Simulation summary

compound & space group & case & method & result \\
\hline
ScMnGe & No. 157 & - & r2SCAN meta-GGA & density of states within about 0.4 eV of the Fermi level 0.639 states/eV per atom; spin polarisation near the Fermi level -34.38 %; largest spin moment on one atom 3.788 μB \\
Pt$_4$Ni$_3$Sn & No. 139 & (100) face, 3.9-Å-thick slab & PBEsol+SOC & surface energy 2.05 J/m² \\